Calculated properties

hydroxylated anatase TiO2(001), with 4.7 terminal OH per nm², Cl atom (bonded to Zr, and to Ti of the surface; one of 3 alike) of intact adsorbed ZrCl4, coverage 0.78 per nm² / r²SCAN+rVV10 (remark: the real surface's full reconstruction is left out) / bond length Cl-Zr 2.66 Å / bond length Cl-Ti (to the surface) 2.45 Å / height above the adsorbate-free surface's top heavy atom 0.8 Å